Calculated properties

| crystal | symmetry | functional | result |
|---|---|---|---|
| Rb3ScU2Se6 | #12 | r²SCAN+rVV10 | scandium site moment 0.11 μB; uranium site moment 2.64 μB |
| Ba2BiGaO6 | Fm-3m | DFT-r2SCAN | Ba 5d partial density of states at the Fermi level per eV per Ba atom 0.003; Bi 6s partial density of states at the Fermi level per eV per Bi atom 0.001; Bi 6p partial density of states at the Fermi level per eV per Bi atom 0.00; Ga 4s partial density of states at the Fermi level per eV per Ga atom 0.001; Ga 4p partial density of states at the Fermi level per eV per Ga atom 0.00; O 2p partial density of states at the Fermi level per eV per O atom 0.066 |
| K3USe4 | P2/c | r²SCAN+rVV10 | volume 31.5 Å^3/atom |
| Cu2HfTeSe2 | #12 | DFT-r2SCAN | electron effective mass m_e* along the b direction 0.37 m0; conduction-band effective mass at 6° from [101] 1.2 m0; conduction-band effective mass at 20° from the c axis 4.2 m0 |